hexagonal K3Sb: calculated and measured properties

Lattice constant c. In the lab it is 10.69 Å (α), 10.693 Å (Na3As type), 10.716 Å (hexagonal) and 10.71 Å (DO18). Calculations give 10.69 Å with DFT (PBEsol), 10.8 Å with HSE06 hybrid DFT, 10.84 Å with DFT (PBE), 10.44 Å with DFT-LDA and 10.77 Å with r2SCAN meta-GGA.

Density. Experiment gives 2.35 g/cm³ (hexagonal, calculated density) and 2.36 g/cm³ (hexagonal, Na3As type, X-ray density). Calculations give 2.367 g/cm³ with DFT (PBEsol), 2.52 g/cm³ with HSE06+D3, 2.38 g/cm³ with optB86b-vdW, 2.247 g/cm³ with DFT (PBE), 2.291 g/cm³ with HSE06 hybrid DFT, 2.305 g/cm³ with r2SCAN meta-GGA, 2.36 g/cm³ with r2SCAN+rVV10 and 2.529 g/cm³ with DFT-LDA.

Lattice constant a. Experiment gives 6.037 Å (Na3As type), 6.03 Å (α), 6.025 Å (Na3As type) and 6.04 Å (hP8). Calculations give 6.086 Å with HSE06 hybrid DFT, 6.076 Å with r2SCAN meta-GGA, 6.02 Å with DFT (PBEsol), 6.108 Å with DFT (PBE) and 5.893 Å with DFT-LDA.